According to HSE06+D3(BJ), NbBTe [R-3m] has an elastic tensor component C33 of 159.8 GPa, an elastic tensor component C44 of 75.78 GPa and a Poisson's ratio (Voigt–Reuss–Hill average) of 0.156.
According to PBEsol, Ag₂Cu₄Pt [I4/mmm, No. 139] has an elastic tensor component C33 of 167.3 GPa, an elastic tensor component C44 of 69.61 GPa, a Poisson's ratio (Voigt–Reuss–Hill average) of 0.361, a longitudinal sound velocity vl (polycrystalline) of 4.373 km s⁻¹, a S-wave velocity of the polycrystalline material of 2.042 km s⁻¹ and a θD^el of 278.6 K.
At the PBEsol level, AuBaPtZn₂ [I4mm, No. 107] shows an elastic tensor component C33 of 104.9 GPa, an elastic tensor component C44 of 26.59 GPa, a Drude plasma energy ħω_p averaged over directions of 5.160 eV, an intraband plasma frequency ωp (E ∥ ab) of 5.250 eV, a c-axis Drude plasma frequency of 4.974 eV and a mean ρ0 × λ over crystal directions of 13.86 10⁻¹⁶ Ω m².
According to PBEsol, CuInMg₂S₄ [I4̄2m, No. 121] has an elastic tensor component C33 of 82.55 GPa, an elastic tensor component C44 of 30.19 GPa, a Poisson's ratio (Voigt–Reuss–Hill average) of 0.354, a longitudinal sound velocity vl (polycrystalline) of 5.254 km s⁻¹, a S-wave velocity of the polycrystalline material of 2.496 km s⁻¹ and a θD^el of 300.1 K.
At the PBEsol level, CuLa₂NZn [P4/mmm, No. 123] shows an elastic tensor component C33 of 173.0 GPa, an elastic tensor component C44 of 44.40 GPa, a max. Γ phonon freq. (computed cell) of 657.7 cm^-1, a Poisson's ratio (Voigt–Reuss–Hill average) of 0.278, a longitudinal sound velocity vl (polycrystalline) of 4.620 km s⁻¹ and a S-wave velocity of the polycrystalline material of 2.560 km s⁻¹.
At the PBEsol level, C₂CuSSc₄ [P6̄m2, No. 187] shows an elastic tensor component C33 of 185.5 GPa, an elastic tensor component C44 of 44.58 GPa, a Poisson's ratio (Voigt–Reuss–Hill average) of 0.284, a longitudinal sound velocity vl (polycrystalline) of 6.797 km s⁻¹, a S-wave velocity of the polycrystalline material of 3.733 km s⁻¹ and a θD^el of 500.7 K.
According to PBEsol, CaGaRh₂Si [I4mm, No. 107] has an elastic tensor component C33 of 166.3 GPa, an elastic tensor component C44 of 54.85 GPa, a Poisson's ratio (Voigt–Reuss–Hill average) of 0.288, a longitudinal sound velocity vl (polycrystalline) of 5.373 km s⁻¹, a S-wave velocity of the polycrystalline material of 2.934 km s⁻¹ and a θD^el of 378.4 K.
According to PBEsol, Y2CoNiSe6 [R-3] has an elastic tensor component C33 of 100.4 GPa, an elastic tensor component C44 of 23.60 GPa, a max. Γ phonon freq. (computed cell) of 223.2 cm^-1, a Poisson's ratio (Voigt–Reuss–Hill average) of 0.355, a longitudinal sound velocity vl (polycrystalline) of 4.504 km s⁻¹ and a S-wave velocity of the polycrystalline material of 2.135 km s⁻¹.
According to PBEsol, silver thioaluminate [R3̄m, No. 166] has an elastic tensor component C33 of 290.0 GPa, an elastic tensor component C44 of 4.14 GPa and a Poisson's ratio (Voigt–Reuss–Hill average) of 0.372.
According to PBEsol, B₆Nb₂Sc [P6/mmm, No. 191] has an elastic tensor component C33 of 450.6 GPa, an elastic tensor component C44 of 260.7 GPa, a Poisson's ratio (Voigt–Reuss–Hill average) of 0.161, a longitudinal sound velocity vl (polycrystalline) of 9.957 km s⁻¹, a S-wave velocity of the polycrystalline material of 6.331 km s⁻¹ and a θD^el of 989.3 K.
According to PBEsol, alpha-B [R-3m] (at 5 GPa) has an elastic tensor component C33 of 641.8 GPa, an elastic tensor component C44 of 209.1 GPa, a Poisson's ratio (Voigt–Reuss–Hill average) of 0.155, a longitudinal sound velocity vl (polycrystalline) of 14.26 km s⁻¹, a S-wave velocity of the polycrystalline material of 9.113 km s⁻¹ and a θD^el of 1558 K. Experiment gives B (phase not stated) at ambient pressure a Poisson's ratio of 0.089, a longitudinal speed of sound of 14.2 km/s (ceramic, ultrasonic velocity), a transverse speed of sound of 9 km/s and a Debye temperature of 1315 K (calorimetric).
According to PBEsol, CoFeP₂Sr [I4̄m2, No. 119] has an elastic tensor component C33 of 112.8 GPa, an elastic tensor component C44 of 54.19 GPa, a Poisson's ratio (Voigt–Reuss–Hill average) of 0.236, a longitudinal sound velocity vl (polycrystalline) of 5.856 km s⁻¹, a S-wave velocity of the polycrystalline material of 3.441 km s⁻¹ and a θD^el of 452.0 K.